Calculated properties

DFT (LDA) run on CdZn2S3 (R3, no. 146), neutral cadmium vacancy (site 2 of 2), relative to the pure elements, supercell of 24 atoms (remark: doubtful: it includes the strain energy of another functional's geometry) finished: defect formation enthalpy ΔHf = 4.32 eV
rev-vdW-DF2 run on Zr2SSe3 (Cm), neutral Zr vacancy (next to 2 S and 4 Se), 36-atom cell, from the pure elements (remark: doubtful: the cell, or its vacuum, may be too small for this result) finished: defect formation enthalpy ΔHf = 7.27 eV
DFT-PBEsol run on Mg3Sb2 (P-3m1), neutral Mg vacancy (6-fold site), 30-atom cell, Sb-rich (remark: doubtful: it includes the strain energy of another functional's geometry) finished: defect formation enthalpy ΔHf = 1.43 eV
optB88-vdW run on Mg2GeSiO6 (R3, no. 146), neutral germanium on the silicon site, relative to the pure elements, supercell of 40 atoms (remark: doubtful: it includes the strain energy of another functional's geometry) finished: defect formation enthalpy ΔHf = 3.29 eV
DFT-PBE run on ordered Zr0.4Ti0.6N (R-3m, no. 166), neutral titanium vacancy (site 1 of 2), relative to the pure elements, supercell of 40 atoms finished: defect formation enthalpy ΔHf = 3.50 eV
revPBE run on ScInAl2N4 (I-4, no. 82), neutral scandium on the indium site, relative to the pure elements, supercell of 32 atoms (remark: doubtful: it includes the strain energy of another functional's geometry) finished: defect formation enthalpy ΔHf = -3.32 eV
WC run on YAuSn (P63mc, no. 186), neutral gold vacancy, relative to the pure elements, supercell of 36 atoms (remark: doubtful: it includes the strain energy of another functional's geometry) finished: defect formation enthalpy ΔHf = 1.70 eV
DFT-PBEsol run on ordered PtGe0.5Si0.5 (Pmma, no. 51), neutral germanium on the platinum site (next to 2 Ge and 4 Si), relative to the pure elements, supercell of 32 atoms finished: defect formation enthalpy ΔHf = 3.60 eV
DFT-PBE run on GeSi2C2Sn (P3m1, no. 156), neutral carbon on the germanium site, relative to the pure elements, supercell of 24 atoms (remark: doubtful: it includes the strain energy of another functional's geometry) finished: defect formation enthalpy ΔHf = -0.65 eV
PET-OMat-S (machine-learned potential) run on titanium monosilicide (Cmmm, no. 65), neutral silicon vacancy, Si-rich chemical potentials, 32 atoms per supercell, biaxial ε∥ = +0.8% in (010) finished: defect formation enthalpy ΔHf = 1.82 eV
RPBE run on Hf2ZrSn3N8 (P1, no. 1), neutral tin vacancy (site 3 of 3), relative to the pure elements, supercell of 28 atoms (remark: doubtful: it includes the strain energy of another functional's geometry) finished: defect formation enthalpy ΔHf = 6.41 eV
MACE-MPA-0 (machine-learned potential) run on Ag6InSn (P4/mmm, no. 123), neutral indium on the silver site (next to 8 Ag and 4 In), relative to the pure elements, supercell of 32 atoms finished: defect formation enthalpy ΔHf = 0.17 eV
PET-OMAD-S+D3(BJ) (machine-learned potential) run on Sn4S5Se3 (Pm), neutral Se vacancy (site 1 of 3), 24-atom cell, from the pure elements finished: defect formation enthalpy ΔHf = 1.50 eV
PBE+D3(BJ) run on Ga8Te3Se3S2 (P3m1, no. 156), neutral selenium vacancy (site 2 of 3), relative to the pure elements, supercell of 48 atoms finished: defect formation enthalpy ΔHf = 3.06 eV
DFT-PBEsol run on Si3Ge5 (P-43m), neutral Si-on-Ge antisite (next to 4 Ge), 32-atom cell, Ge-rich (remark: doubtful: it includes the strain energy of another functional's geometry) finished: defect formation enthalpy ΔHf = 0.02 eV
DFT (LDA) run on WVS4 (Amm2, no. 38), neutral vanadium on the tungsten site, -3% biaxial (10-10) strain, 24-atom supercell, elemental reference states (remark: doubtful: it includes the strain energy of another functional's geometry) finished: defect formation enthalpy ΔHf = -0.16 eV
PET-MAD-S 1.6 (machine-learned potential) run on Ga2Al2N3P (P3m1, no. 156), neutral gallium on the aluminum site (next to 1 N), relative to the pure elements, supercell of 32 atoms finished: defect formation enthalpy ΔHf = 0.81 eV
r2SCAN+rVV10 run on Mg2CdZnO4 (P4/mmm, no. 123), neutral interstitial fluorine atom, relative to the pure elements, supercell of 32 atoms finished: defect formation enthalpy ΔHf = -0.24 eV
PET-OMat-S (machine-learned potential) run on gallium sesquioxide (P-1, no. 2), neutral interstitial hydrogen atom, 30-atom supercell, Ga-rich conditions finished: defect formation enthalpy ΔHf = 0.70 eV
DFT-PBE run on Be4NiSi (F-43m, no. 216), neutral beryllium vacancy, relative to the pure elements, supercell of 24 atoms (remark: doubtful: it includes the strain energy of another functional's geometry) finished: defect formation enthalpy ΔHf = 0.16 eV
vdW-DF2 run on InGa3Se2S2 (P3m1, no. 156), neutral sulfur on the indium site, relative to the pure elements, supercell of 32 atoms (remark: doubtful: it includes the strain energy of another functional's geometry) finished: defect formation enthalpy ΔHf = 1.85 eV
DFT (LDA) run on Sn6Ge3Si5 (P1, no. 1), neutral tin on the silicon site (next to 2 Si and 2 Sn), relative to the pure elements, supercell of 28 atoms (remark: doubtful: it includes the strain energy of another functional's geometry) finished: defect formation enthalpy ΔHf = -0.10 eV
PBE+D3(BJ) run on NbMoS4 (P-6m2, no. 187), neutral sulfur vacancy (next to 3 Nb), relative to the pure elements, supercell of 24 atoms finished: defect formation enthalpy ΔHf = 2.81 eV
DFT-PBEsol run on IrCoGeSi (P21, no. 4), neutral iridium on the cobalt site, relative to the pure elements, supercell of 32 atoms finished: defect formation enthalpy ΔHf = 0.25 eV